{"formula": "YF3(010) surface", "case": "reaction Y* + 3 F* + Hacac(g) → Y vacancy + YF2(acac)(g) + HF(g) at a top Y atom (originally bonded to 8 F), 1.66 nm² cell", "xc": "r2SCAN+rVV10", "remark": "this method missed its lab check on which materials etch", "overall reaction energy per atom removed [eV]": 5.74}
{"formula": "amorphous In-Ga-Zn oxide (In:Ga:Zn = 2:1:2)", "case": "Ga atom (bonded to 4 O; 3.50 Å from the defect) at an O vacancy holding one H (charge -1; as H on metal; the missing O was bonded to 2 In, 1 Ga and 1 Zn; nearest metals Zn at 1.9 Å, In at 2.0 Å, In at 2.5 Å, Ga at 2.6 Å and Zn at 3.2 Å)", "xc": "LAK on r2SCAN geometries", "remark": "such values missed their lab check; a learned potential made the glass; metals trap two of the electrons, and in HSE06 such forms are almost never as stable as charge +1", "quadrupole coupling C_Q of ⁷¹Ga [MHz]": 9.4}
{"formula": "non-crystalline In–Ga–Zn oxide with [In]:[Ga]:[Zn] = 2:2:1", "case": "Ga atom (bonded to 5 O at 1.89 to 1.97 Å), defect-free, quenched sample 2", "xc": "r2SCAN with semicore states", "remark": "such values missed their lab check; a learned potential made the glass", "quadrupole coupling C_Q of ⁷¹Ga [MHz]": -16.1}
{"formula": "pristine Co(0001)", "case": "reaction HfCl4 → HfCl3* + Cl* at a full inhibitor layer of acetylacetone (enol) (bound by Hacac → C5H7O2* + ½ H2; 2.7 per nm²), less one molecule per cell,, 1.47 nm² cell", "xc": "rev-vdW-DF2//r2SCAN+rVV10", "remark": "not checked against measurements", "reaction energy (from the separated reactants to the adsorbed products) [eV]": -1.56}
{"formula": "α-quartz SiO2(0001) with 9.7 geminal silanols per nm²", "case": "etch step (*O)2Si(OH)2 + H3PO4(g) → (*O)Si(OH)2(OPO(OH)2) + *OH (H3PO4 breaking the Si-O back bond), 1.44 nm² cell", "xc": "r2SCAN+rVV10", "remark": "so low a frequency is only rough", "lower bound on the transition state's imaginary frequency [cm-1]": 98}
{"formula": "thermal ALD of Al3Ti on Al-terminated Al3Ti(110) from Ti(CH3)2Cp2, then AlI3, then H2", "case": "doses: 10 Pa for 2 s then 100 Pa for 10 s then 100 Pa for 10 s, with 5 s purges", "xc": "a mean-field microkinetic model on optB88-vdW//rev-vdW-DF2 (worse than guessing on published processes)", "remark": "this model missed its lab check; the model has no sink for the precursor's carbon, so any that stays limits growth; etching, with solid C favoured; that may be false, as this functional puts deposition too far uphill; the amount may depend on the film's assumed reach", "net Al growth per cycle (400 °C) [atoms/nm²]": -11, "net Ti growth per cycle (400 °C) [atoms/nm²]": -3.8}
{"formula": "wurtzite GaN with Ca on 4.17% of the cation sites and Si on 4.17% of the cation sites", "case": "stress-free, one quasi-random Ga44Ca2Si2N48 cell", "xc": "HSE", "remark": "this method missed its lab check", "calculated band gap (counting any defect levels) [eV]": 3.19}
{"formula": "clean GaSb(110) surface", "case": "reaction Bi (adatom) + Sb (top layer) → Bi (top layer) + Sb (adatom) (an adatom's exchange into the top layer), 1.58 nm² cell", "xc": "transition-state theory on r2SCAN+rVV10", "remark": "not checked against measurements", "log10 of the rate constant of crossing the barrier in s⁻¹ (400 °C)": 5.5, "log10 of the rate constant of crossing the barrier in s⁻¹ (550 °C)": 6.8, "log10 of the rate constant of crossing the barrier in s⁻¹ (700 °C)": 7.7}
{"formula": "GaN(0001) with 0.75 ML OH and 0.25 ML H2O together capping every top Ga atom", "case": "surface O atom (bonded to H and Ga, and to Mo of the adsorbate; 0.1 Å below the adsorbate-free surface's top heavy atom; one of 2 alike) beside the adsorbed product of the step O-H* + MoO2Cl2 → O-MoO2Cl* + HCl, coverage 0.95 per nm²", "xc": "HSE06 ΔSCF on r2SCAN+rVV10 geometries", "remark": "its lab check passed, but had no case like this; the slab has an unscreened polarization field; the surface is metastable, as it has a lower form; the slab's own field lowers the top's lines by roughly 0.2 eV against the substrate's; the product may have lower forms", "core-level O 1s binding energy (from the vacuum level of the adsorbate-free surface, calibrated to one measured line) [eV]": 536.44}
{"formula": "Σ13 (510)[001] symmetric tilt grain boundary in C11b MoSi2", "xc": "RPBE", "remark": "not checked against measurements", "work of separation [J/m²]": 3.40}
{"formula": "cleavage of fluorine from surface-bound SiHF, with SiH and F both staying adsorbed, on tetragonal WSi2(112) terminated by silicon", "xc": "rev-vdW-DF2", "remark": "the surface itself rearranges", "F-Si distance in the transition state (breaking bond) [Å]": 1.72, "magnitude of the transition state's imaginary frequency (rigid slab) [cm-1]": 26, "net Bader charge on the adsorbate in the transition state [e]": -0.23, "zero-point correction to the forward barrier [eV]": -0.02}
{"formula": "Sn(NMe2)4 adsorbed on Ge(100)-(2×1), with one Cl on each dimer atom", "case": "coverage 0.78 per nm², reacted: split into SnC6H18N3Cl (with Cl from the surface, unbound) and C2H6N (on Ge), 1 Sn-N bond opened", "xc": "RPBE-D3//r2SCAN+rVV10", "remark": "not checked against measurements; other products may be lower", "reactive adsorption energy from the gas (negative if exothermic) [eV]": -1.13}